DFT results

When substitutional N at the O site with added H near the interface between amorphous Al₂O₃ and bixbyite In₂O₃(001) (0.1 Å into the bixbyite In2O3 from interface 1) is calculated with r2SCAN meta-GGA (remark: one site in one model; a metastable level in HSE06; the passivant doesn't stay bonded at the defect; includes a wider rearrangement of the stack; the same calculation in HSE06 missed its lab check), the +4/+3 transition level above the VBM of bixbyite In₂O₃ is 0.38 eV, the +3/+2 transition level above the VBM of bixbyite In₂O₃ is 0.65 eV and the +2/+1 transition level above the VBM of bixbyite In₂O₃ is 0.47 eV.